Simulation summary

Crystal  Space group  Case  Functional  Remark  Formation energy [eV]
CaMn2Sb2  P-3m1  neutral vacancy on the antimony sublattice (V_Sb), under -2.4% of biaxial strain in the (0001) plane (on the ordered crystal's own axes), 30-atom cell, from the pure elements  DFT-PBEsol  -  2.77
GaAlAsSb  R3m  neutral As-on-Ga antisite, 28-atom cell, from the pure elements  DFT-PBEsol  -  1.45
CuPt-ordered GaP0.5As0.5  R3m  neutral vacancy on the gallium sublattice (V_Ga) (next to 1 As and 3 P), 28-atom cell, from the pure elements  DFT-r2SCAN  doubtful: it includes the strain energy of another functional's geometry  4.54
Nb2MnCoSb2  R3m  neutral vacancy on the niobium sublattice (V_Nb) (10-fold site), 24-atom cell, from the pure elements  PET-OMat-S (machine-learned potential)  -  1.81
ordered Ba0.5Sr0.5TiO3  P4mm  neutral vacancy on the titanium sublattice (V_Ti) (site 1 of 2), 30-atom cell, from the pure elements  SevenNet-l3i5 (machine-learned potential)  -  13.96
NbSi3C4  P3m1  neutral interstitial lithium atom (Li_i), 32-atom cell, from the pure elements  DFT-r2SCAN  doubtful  0.89
AgAl  Pm  neutral aluminum-on-silver antisite defect (Al_Ag) (site 3 of 4), 32-atom cell, Ag-rich  DFT-PBEsol  -  0.31
CdHgZn2S4  P3m1  neutral Hg vacancy, 32-atom cell, from the pure elements  DFT-PBEsol  -  2.35
HfZr2GeO8  Pm  neutral vacancy on the oxygen sublattice (V_O) (site 4 of 8), 24-atom cell, from the pure elements  DFT-PBE  doubtful: it includes the strain energy of another functional's geometry  3.08
CdNiO2  R-3m  neutral O vacancy, 32-atom cell, from the pure elements  DFT-PBE  -  2.56
CaMgH4  P21/m  neutral vacancy on the hydrogen sublattice (V_H) (site 3 of 4), 24-atom cell, from the pure elements  DFT (LDA)  doubtful: it includes the strain energy of another functional's geometry  1.38
VNb2TaO8  Cmm2  neutral vacancy on the oxygen sublattice (v_O) (site 2 of 4), 24-atom cell, from the pure elements  WC  doubtful: it includes the strain energy of another functional's geometry  6.49
Ti2GaC MAX phase  P63/mmc  neutral Ga vacancy, 32-atom cell, from the pure elements  DFT-PBEsol  -  2.87
AgAl6  C2/m  neutral Ag-on-Al antisite (next to 3 Ag and 9 Al), 28-atom cell, Al-rich  DFT-r2SCAN  doubtful: it includes the strain energy of another functional's geometry  -0.32
ordered Sc0.375Ga0.125Al0.5N  R-3m  neutral vacancy on the nitrogen sublattice (V_N) (next to 3 Al and 3 Sc), 32-atom cell, from the pure elements  PET-MAD-S 1.6+D3(BJ) (machine-learned potential)  -  4.78
wurtzite AlN  P63mc  neutral N vacancy, 36-atom cell, Al-rich  PET-OMat-S (machine-learned potential)  -  1.62
WMoN2  P63/mmc  neutral Mo vacancy, 32-atom cell, from the pure elements  PET-OMat-S (machine-learned potential)  -  -0.04
CdZnSiO4  I212121  neutral vacancy on the oxygen sublattice (V_O) (site 1 of 2), 28-atom cell, from the pure elements  DFT-PBE  doubtful: it includes the strain energy of another functional's geometry  4.27
Pt3PdSi4  Pm  neutral Pt vacancy (site 1 of 3), 32-atom cell, from the pure elements  DFT-PBEsol  -  1.94
half-Heusler ZrCoSb  F-43m  neutral interstitial hydrogen atom (H_i), 24-atom cell, from the pure elements  TPSS  doubtful: it includes the strain energy of another functional's geometry  1.16
GaAl2P2As  P3m1  neutral interstitial copper atom (Cu_i), 24-atom cell, from the pure elements  DFT-PBEsol  -  1.57
NaLiTaNbO6  R3  neutral Na vacancy, 40-atom cell, from the pure elements  DFT (LDA)  doubtful: it includes the strain energy of another functional's geometry  4.96
Hf5ZrN6  P-6m2  neutral N vacancy (site 2 of 3), 48-atom cell, from the pure elements  DFT-r2SCAN  doubtful: it includes the strain energy of another functional's geometry  3.96
Zn2SSe  P-4m2  neutral Zn vacancy, 32-atom cell, from the pure elements  DFT-PBEsol  -  3.50
gallium selenide (GaSe)  -  neutral vacancy on the selenium sublattice (V_Se) in a sheet, 36-atom cell, Se-rich  DFT-PBE  -  2.74
ordered MgSn0.5Si0.5N2  I-4  neutral tin-on-silicon antisite defect (Sn_Si), 32-atom cell, from the pure elements  PET-OMat-S (machine-learned potential)  -  3.70
BiSb3Te6  Cm  neutral vacancy on the antimony sublattice (V_Sb) (site 1 of 3), 30-atom cell, from the pure elements  PBE+D3(BJ)  -  1.71
Si2CO6  C2  neutral O vacancy (site 3 of 3), 36-atom cell, from the pure elements  PBE+D4  doubtful: it includes the strain energy of another functional's geometry  5.35
TaWMo2Si8  Pmmm  neutral tantalum-on-silicon antisite defect (Ta_Si) (next to 4 Mo, 5 Si and 1 Ta), 24-atom cell, from the pure elements  DFT-r2SCAN  -  2.29
ordered PbBr0.5I1.5  P3m1  neutral vacancy on the bromine sublattice (V_Br), 24-atom cell, from the pure elements  vdW-DF-cx  doubtful: it includes the strain energy of another functional's geometry  3.00
ordered W0.75Mo0.25Ge0.25Si1.75  Cm  neutral vacancy on the tungsten sublattice (V_W) (site 1 of 3), 36-atom cell, from the pure elements  rev-vdW-DF2  doubtful: it includes the strain energy of another functional's geometry  2.53
ordered Sc0.25In0.25Al0.5N  P3m1  neutral vacancy on the nitrogen sublattice (V_N) (next to 3 Al and 1 Sc), 32-atom cell, from the pure elements  MACE-MPA-0 (machine-learned potential)  -  4.20